formula  symmetry  functional  theoretical band gap [eV]
U<sub>2</sub>CaO<sub>6</sub>  Immm, no. 71  HSE06  2.56
ZrSc<sub>3</sub>Ag<sub>3</sub>Se<sub>8</sub>  R-3m, no. 166  HSE06  1.58